Computed values

## HgTe [P4₂/mnm]
DFT-r2SCAN results
D_calc: 7.242 g/cc
average nearest-neighbor distance ⟨dNN⟩: 2.813 Å
lattice constant a: 8.040 Å
lattice parameter c: 4.656 Å
mean distance d_avg of the 4 nearest atoms from the Te site: 2.858 Å
observed: HgTe (F-43m): density = 8.17 g/cm³